DFT results

BEEF-vdW gives orthorhombic SnGa3Co2 in Fmm2 (remark: doubtful: the cell and its end members may not have kept one structure) a ΔH_mix relative to CoSn2 (I4/mcm) and CoGa2 (I4/mcm) of 42.98 meV atom⁻¹.